{"compound": "ScInO3", "space_group": "R3c", "method": "MACE-MPA-0+D3(BJ) (machine-learned potential)", "incompressibility [GPa]": 170}
{"compound": "Fe3SSe2", "space_group": "P-3m1, No. 164", "method": "SevenNet-l3i5 (machine-learned potential)", "incompressibility [GPa]": 82}
{"compound": "MgLu2In", "space_group": "Fm-3m", "method": "PBEsol", "incompressibility [GPa]": 61}
{"compound": "Ge7C5", "space_group": "R3, No. 146", "method": "PET-OMat-S (machine-learned potential)", "incompressibility [GPa]": 122}
{"compound": "BiInRh2Sm", "space_group": "I4mm, No. 107", "method": "PET-OMat-S (machine-learned potential)", "incompressibility [GPa]": 66}
{"compound": "Ti3HfSi3Ge", "space_group": "Pm, No. 6", "method": "PET-OMAD-S (machine-learned potential)", "incompressibility [GPa]": 140}
{"compound": "In3ClBr2", "space_group": "P-6m2", "method": "PET-OMat-S (machine-learned potential)", "incompressibility [GPa]": 17}
{"compound": "HfO2", "space_group": "P42/nmc", "measured": "HfO2 (PbCl2 type, Pnma): bulk modulus 340 GPa", "method": "r2SCAN", "incompressibility [GPa]": 209}
{"compound": "TiSiO4", "space_group": "F-43m", "method": "SevenNet-0 (machine-learned potential)", "incompressibility [GPa]": 118}
{"compound": "ordered W0.5Mo0.5Te2", "space_group": "P-6m2, No. 187", "method": "r2SCAN+rVV10", "incompressibility [GPa]": 40}
{"compound": "ordered Sc0.6In0.4N", "space_group": "C2/m, No. 12", "method": "MACE-MPA-0 (machine-learned potential)", "incompressibility [GPa]": 172}
{"compound": "BiRuLa2O6", "space_group": "R3", "method": "SevenNet-0 (machine-learned potential)", "incompressibility [GPa]": 89}
{"compound": "Bi3Sb", "space_group": "Pm", "method": "PET-OMat-S (machine-learned potential)", "incompressibility [GPa]": 48}
{"compound": "Al3AsP2", "space_group": "P3m1, No. 156", "method": "LDA", "incompressibility [GPa]": 84}
{"compound": "ordered AlP0.5As0.5", "space_group": "R3m, No. 160", "method": "PBE+D4", "incompressibility [GPa]": 80}
{"compound": "Ti (titanium)", "space_group": "Fm-3m, No. 225", "measured": "Ti (P63/mmc): bulk modulus 107.7 GPa (293 K)", "method": "EAM (force field)", "incompressibility [GPa]": 98}
{"compound": "AlNiCo", "space_group": "I4mm, No. 107", "method": "SevenNet-l3i5 (machine-learned potential)", "remark": "doubtful: it relaxed to a cell whose proportions differ from the given one's by over 8%", "incompressibility [GPa]": 172}
{"compound": "Mg3Cd3SSe5", "space_group": "P3m1, No. 156", "method": "PBE", "incompressibility [GPa]": 46}
{"compound": "SnInScSiO7", "space_group": "P1, No. 1", "method": "MACE-MPA-0 (machine-learned potential)", "incompressibility [GPa]": 105}
{"compound": "YSc2Ga2N5", "space_group": "Immm", "method": "SevenNet-0 (machine-learned potential)", "incompressibility [GPa]": 197}
{"compound": "Ge2NI", "space_group": "Pmn21", "method": "LDA", "incompressibility [GPa]": 32}
{"compound": "body-centered cubic potassium", "measured": "bulk modulus 3.1 GPa (bcc, 298 K)", "method": "PBE", "incompressibility [GPa]": 4}
{"compound": "ordered Ta0.5Nb0.5C", "space_group": "R-3m, No. 166", "method": "PBEsol", "incompressibility [GPa]": 332}
{"compound": "Na2ReMoO6", "space_group": "R-3", "method": "MACE-MPA-0 (machine-learned potential)", "incompressibility [GPa]": 117}
{"compound": "Cu2Ni3Co2", "space_group": "Cm, No. 8", "method": "PET-OMat-S (machine-learned potential)", "incompressibility [GPa]": 180}
{"compound": "ordered Mg0.5Zn0.5Se", "space_group": "R3m, No. 160", "method": "LDA", "incompressibility [GPa]": 60}
{"compound": "Cd2PCl", "space_group": "P3m1, No. 156", "method": "PET-OMat-S (machine-learned potential)", "incompressibility [GPa]": 25}
{"compound": "InGaAlSb3", "space_group": "P3m1", "method": "SevenNet-l3i5 (machine-learned potential)", "incompressibility [GPa]": 35}
{"compound": "BaSrHfTiO6", "space_group": "P42/mmc", "method": "PBEsol", "incompressibility [GPa]": 176}
{"compound": "NaLi6BiO6", "space_group": "R-3m", "method": "MACE-MPA-0 (machine-learned potential)", "incompressibility [GPa]": 87}
{"compound": "GaAlAg2Se4", "space_group": "I-4, No. 82", "method": "PET-MAD-S 1.6 (machine-learned potential)", "incompressibility [GPa]": 54}
{"compound": "GeZrO3", "space_group": "Pm-3m, No. 221", "method": "vdW-DF-cx", "incompressibility [GPa]": 168}